When the lithium silver bismuth chloride LiAg₂BiCl₆ (R3, No. 146) is calculated with r²SCAN-L (remark: doubtful: it includes the strain energy of another functional's geometry), the formation enthalpy is -1.09 eV atom⁻¹.
When C3H5ClN2Se (P21/c) is calculated with rVV10, the formation enthalpy is -0.15 eV atom⁻¹.
When intermetallic Cr₈Ni (I4/mmm, No. 139) is calculated with PBEsol, the formation enthalpy is 0.10 eV atom⁻¹.
We ran r2SCAN on InGa3Al3P7 (R3m) and found that its formation enthalpy is -0.58 eV atom⁻¹.
We ran r2SCAN on the copper gallium telluride CuGa₂Te₄ (I4̄2m, No. 121) (orthorhombic Fmm2 starting geometry) and found that its formation enthalpy is -0.31 eV atom⁻¹.
We ran OFR2 on Ti3Ir2NiGa2Si (Amm2) (remark: doubtful: it includes the strain energy of another functional's geometry) and found that its formation enthalpy is -0.80 eV atom⁻¹.
When the vanadium sulfide VS₃ (Cmcm, No. 63) is calculated with r2SCAN (remark: not the ground state; doubtful: it includes the strain energy of another functional's geometry), the formation enthalpy is -0.70 eV atom⁻¹.
When ordered W₀.₇₅Mo₀.₂₅O₃ (Pmmm, No. 47) is calculated with r²SCAN+rVV10 (remark: doubtful: it includes the strain energy of another functional's geometry), the formation enthalpy is -2.19 eV atom⁻¹.
When LaFI₂ (R3m, No. 160) is calculated with r²SCAN+D3(BJ), the formation enthalpy is -2.93 eV atom⁻¹.
When Cd₂Pb₃S₃Se₂ (Imm2, No. 44) is calculated with PBEsol, the formation enthalpy is -0.38 eV atom⁻¹.
When C₈H₈OSe₂ (P1̄, No. 2) is calculated with PBEsol+D3(BJ) (remark: doubtful: it includes the strain energy of another functional's geometry), the formation enthalpy is -0.08 eV atom⁻¹.
When the cadmium copper mercury telluride Cd₂CuHgTe₄ (Pmm2, No. 25) is calculated with N12 (remark: doubtful: it includes the strain energy of another functional's geometry), the formation enthalpy is -0.19 eV atom⁻¹.
When intermetallic Hf₂Rh₃ (I4/mmm, No. 139) is calculated with vdW-DF (remark: doubtful: it includes the strain energy of another functional's geometry), the formation enthalpy is -0.78 eV atom⁻¹.
When the barium hafnium manganese oxide Ba₃HfMn₂O₉ (P3m1, No. 156) is calculated with PBEsol, the formation enthalpy is -2.73 eV atom⁻¹.
When W5Mn (Cmmm) is calculated with SevenNet-l3i5 (machine-learned potential), the formation enthalpy is 0.06 eV atom⁻¹.
We ran LDA on In2Ga5P7 (R3m) (remark: doubtful: it includes the strain energy of another functional's geometry) and found that its formation enthalpy is -0.31 eV atom⁻¹.
When the potassium gold copper selenide K₂AuCuSe₂ (C2/m, No. 12) is calculated with SG4, the formation enthalpy is -0.62 eV atom⁻¹.
We ran PBEsol on the strontium yttrium sulfide SrY₂S₃ (P3̄m1, No. 164) (33% unlike-species pairs, P3m1 ordering) and found that its formation enthalpy is -2.16 eV atom⁻¹.
We ran vdW-DF on HfTaAl (P63/mmc) and found that its formation enthalpy is -0.25 eV atom⁻¹.
When MoCr4Ga (F-43m) is calculated with PET-OMat-S (machine-learned potential), the formation enthalpy is 0.05 eV atom⁻¹.
When the nickel cadmium phosphide Ni₅CdP (P4/mmm, No. 123) is calculated with r²SCAN+rVV10, the formation enthalpy is -0.20 eV atom⁻¹.
We ran r2SCAN on the lutetium tantalum oxide Lu₆TaO₁₂ (R3̄, No. 148) (remark: doubtful: it includes the strain energy of another functional's geometry) and found that its formation enthalpy is -3.67 eV atom⁻¹.
We ran r²SCAN+D4 on C₆H₈As₂O₄S (P2₁/m, No. 11) and found that its formation enthalpy is -0.26 eV atom⁻¹.
We ran PBEsol on Sr2SnBr8 (C2/m) and found that its formation enthalpy is -1.56 eV atom⁻¹.
When the tantalum silver telluride Ta₂AgTe₄ (P3m1, No. 156) is calculated with rev-vdW-DF2, the formation enthalpy is -0.20 eV atom⁻¹.
We ran SevenNet-0+D3(BJ) (machine-learned potential) on the indium bismuth arsenide In₂BiAs (P4̄m2, No. 115) and found that its formation enthalpy is 0.00 eV atom⁻¹.
We ran MACE-MPA-0 (machine-learned potential) on the molybdenum rhenium sulfide Mo₃ReS₈ (P6̄m2, No. 187) (remark: doubtful: it includes the strain energy of another functional's geometry) and found that its formation enthalpy is -0.73 eV atom⁻¹.
When TaTi₃C₂Al₂ (Pmm2, No. 25) is calculated with r2SCAN, the formation enthalpy is -0.22 eV atom⁻¹.
We ran LDA on Mg₂In₂S₃Te₂ (P3̄m1, No. 164) (remark: doubtful: it includes the strain energy of another functional's geometry) and found that its formation enthalpy is -0.85 eV atom⁻¹.
When Fe₂CrCSn (P4/mmm, No. 123) is calculated with PET-OMat-S (machine-learned potential), the formation enthalpy is 0.02 eV atom⁻¹.
When GaBr₂I (P6₃/mmc, No. 194) is calculated with PBEsol, the formation enthalpy is -0.41 eV atom⁻¹.
When ordered In₁.₅Al₁.₅N₂As (P3m1, No. 156) is calculated with HSE06 (remark: doubtful: it includes the strain energy of another functional's geometry), the formation enthalpy is -0.26 eV atom⁻¹.